formula; symmetry; functional; reflectance (450 nm) [%]; reflectance (550 nm) [%]; reflectance (633 nm) [%]; reflectance (650 nm) [%]
Ga5ZnCa6; Cmmm, orthorhombic; r²SCAN; 55; 64; 67; 67